DFT results

Calculations on monoclinic Mn5Ti3GeO18 (Cm, No. 8) with r2SCAN yield a formation energy from the elements of -2.39 eV per atom. With r2SCAN, we obtain for monoclinic Li3MgZrNb3W4O24 (P2, No. 3) (remark: without LO-TO splitting) a highest optical phonon frequency at Γ of 990 cm^-1. With r2SCAN, we obtain for monoclinic K2GeH2 (P21/m, No. 11) a magnetization M of 0.00 μ_B/atom. Calculations on monoclinic BaGa2SnO6 (C2/m, No. 12) (temperature: 300, mass of: Ga, mass: 192.0) with Boltzmann equation in the hybrid HSE06, with Ga's mass set to 192 yield a HSE06 Boltzmann-transport mean phonon thermal conductivity at 300 K with mass substitution on one element of 5.19 W/m·K, a maximum directional κ_lat at T = 300 K from the phonon BTE with HSE06 force constants and an artificial mass for one element of 6.72 W/m·K, a phonon thermal conductivity κph in the lowest-κ direction at 300 K, from the Boltzmann equation with the HSE06 hybrid functional and a modified mass for one element of 3.14 W/m·K, a κL,max/κL,min at 300 K (HSE06 phonon BTE, mass of one element altered) of 2.14, an average κL without isotope scattering at 300 K (HSE06 BTE, one element's mass modified) of 5.25 W/m·K and a mean relative phonon linewidth at 300 K (BTE, HSE06, one element's mass changed) of 2.44 %. Calculations on monoclinic PbSe3 (P21/m, No. 11) with HSE06 yield a calculated Eg (direct) of 0.54 eV. With r2SCAN, we obtain for the (100) surface of Ni2RhIr2 (Cmcm) a specific surface energy of 2.40 J m-2. Calculations on tetragonal CaCu2O2 (I41/amd, No. 141) (temperature: 600, bands: hse06, doping: 21) with Boltzmann transport with scattering in proportion to the density of states (r²SCAN's bands fitted to HSE06's, with spin-orbit coupling) yield a thermopower at 600 K for hole doping of 10²¹ cm⁻³ in the DOS scattering model of 119 uV/K. With r2SCAN, we obtain for rhombohedral Mo2Be2C3 (R-3m, No. 166) a theoretical density of 6.61 g/cm3, a crystal binding energy relative to isolated atoms of 5.96 eV per atom and a total DOS at the Fermi energy of 0.445 per eV per atom.